{"compound": "the gas-phase ligand exchange Ga(CH3)3 + Al(N(CH3)2)3 → Ga(N(CH3)2)(CH3)2 + Al(N(CH3)2)2(CH3)", "method": "ωB97X-D3(BJ)", "entropy change of the reaction at 298 K and 1 bar [J/(mol K)]": 13.3, "ΔZPE of reaction [kJ/mol]": 1.2}
{"compound": "NbSi2", "space_group": "P6222", "system": "vacancy-mediated migration of Na, occupying the Si lattice site, associated with a missing Si atom", "method": "PBEsol on r2SCAN geometries", "remark": "the same calculation in r2SCAN missed its lab check", "extrinsic diffusion activation energy (fixed vacancy concentration) [eV]": 0.77}
{"compound": "Si0.5Ge0.5(100)-(2×1), with one Cl on each dimer atom", "system": "etch step (*Ge)GeCl3 + H(g) → *Ge• + GeHCl3(g) (H• breaking the last Ge-Ge back bond; once the site has reacted with 2 Cl2), at a site with one Ge that starts bonded to Cl at 2.17, Cl at 2.17, Cl at 2.19 and Ge at 2.57 Å, whose 2.57 Å bond breaks, 1.22 nm² cell", "method": "RPBE//r2SCAN+rVV10", "remark": "not checked against measurements; includes the strain of a crowded layer; may include the relief of strain in an etched pit; one random arrangement of the alloy", "energy of reaction for infinitely separated reactants and products [eV]": -4.59, "reaction energy from separated reactants to adsorbed products [eV]": -4.41, "energy required to desorb the volatile reaction product [eV]": -0.18}
{"compound": "hexagonal La2O3", "space_group": "P-3m1", "system": "defect pair of a N atom occupying an O lattice site and a N atom occupying an O lattice site (N_O–N_O), charge -1, spin 1/2, on the O site with 6 La at a mean 2.73 Å and the O site with 4 La at a mean 2.39 Å, about Cs symmetry, nucleus: La with 6 O at 2.37 to 2.76 Å and 1 N at 2.75 Å, 2.75 Å from the atom with the most spin", "method": "PBEsol on HSE06 geometries", "remark": "this charge is never the stable one; the isotropic part lacks core polarization", "¹³⁹La Fermi contact hyperfine coupling [MHz]": -12.8, "anisotropic ¹³⁹La hyperfine coupling constant b (A∥ = a + 2b) [MHz]": -1.56}